Relaxed structures from a DFT study of the gas-phase addition Ta((CH3)3CN)(N(CH3)2)3 + SiH4 → Ta((CH3)3CNH)(N(CH3)2)3(SiH3)

They can include metastable forms and fragments. Learned potentials proposed many of the starting structures.

A free molecule (10 C, 31 H, 4 N, 1 Si and 1 Ta atoms, singlet), relaxed in ωB97X-D3(BJ):
47
pbc="F F F"
Ta -0.568 -0.162 -0.024
C 3.471 -1.377 -0.387
H 3.164 -1.817 0.573
H 3.421 -2.166 -1.155
H 4.522 -1.055 -0.3
C 2.558 -0.198 -0.763
C 3.056 0.416 -2.082
H 2.44 1.282 -2.365
H 4.104 0.749 -1.996
H 3 -0.323 -2.898
C 2.612 0.859 0.345
H 1.986 1.728 0.093
H 3.646 1.211 0.486
H 2.257 0.446 1.301
N 1.178 -0.69 -0.943
H 1.188 -1.402 -1.661
C -0.957 2.821 0.336
H -0.148 3.569 0.448
H -1.2 2.433 1.336
H -1.853 3.347 -0.043
N -0.56 1.746 -0.55
C -0.241 2.204 -1.889
H -1.11 2.71 -2.353
H 0.04 1.356 -2.528
H 0.6 2.924 -1.879
C -3.222 -1.155 1.202
H -3.917 -0.682 1.922
H -2.487 -1.745 1.766
H -3.813 -1.855 0.581
N -2.56 -0.141 0.393
C -3.544 0.594 -0.388
H -3.056 1.355 -1.011
H -4.269 1.099 0.278
H -4.119 -0.075 -1.057
C -0.525 -0.071 3
H -1.172 0.78 2.743
H 0.336 0.309 3.583
H -1.108 -0.742 3.659
N -0.087 -0.763 1.802
C 0.702 -1.944 2.102
H 0.125 -2.655 2.724
H 1.623 -1.683 2.66
H 0.993 -2.456 1.176
Si -1.447 -1.917 -1.755
H -2.292 -2.995 -1.149
H -0.426 -2.635 -2.588
H -2.345 -1.234 -2.745

A free molecule (10 C, 31 H, 4 N, 1 Si and 1 Ta atoms, singlet), relaxed in ωB97X-D3(BJ):
47
pbc="F F F"
Ta -0.157 0.075 0.565
C -1.417 0.134 -3.481
H -2.18 0.929 -3.487
H -1.11 -0.05 -4.524
H -1.883 -0.783 -3.092
C -0.216 0.545 -2.613
C 0.436 1.796 -3.223
H 1.314 2.101 -2.636
H -0.277 2.637 -3.232
H 0.758 1.612 -4.261
C 0.804 -0.599 -2.585
H 0.366 -1.507 -2.141
H 1.133 -0.842 -3.607
H 1.69 -0.323 -1.995
N -0.687 0.853 -1.248
H -1.384 1.582 -1.313
C 2.82 -0.358 0.916
H 2.407 -1.331 1.218
H 3.366 0.056 1.786
H 3.557 -0.537 0.109
N 1.766 0.533 0.478
C 2.256 1.834 0.063
H 2.788 2.342 0.89
H 2.961 1.746 -0.787
H 1.421 2.476 -0.249
C -0.166 -2.939 0.812
H -0.861 -3.527 1.442
H 0.683 -2.648 1.446
H 0.207 -3.606 0.011
N -0.822 -1.767 0.263
C -2.009 -2.106 -0.501
H -1.761 -2.75 -1.367
H -2.497 -1.197 -0.875
H -2.737 -2.655 0.126
C 0.671 0.682 3.482
H 0.039 1.428 4
H 1.165 0.069 4.259
H 1.446 1.227 2.926
N -0.11 -0.158 2.587
C -1.137 -0.865 3.337
H -1.802 -0.168 3.882
H -0.675 -1.538 4.085
H -1.762 -1.47 2.666
Si -1.84 1.934 1.311
H -2.903 1.463 2.254
H -2.569 2.679 0.231
H -1.09 2.989 2.07
